non-crystalline HfO₂ carrying OH at 6.7 nm⁻², recoil ejection of Hf(OH) from the surface, kick along the outward normal to the group Hf(OH) as a whole, which has 5 Hf-O bonds to the surface and whose Hf lies 3.64 Å below the highest atom, 1.19 nm² cell at 0 K
functional: r²SCAN+rVV10 on r²SCAN geometries
remark: not checked against measurements; a learned potential made the glass
frozen-atom removal energy (to take neutral Hf(OH) far away with every atom frozen): 20.29 eV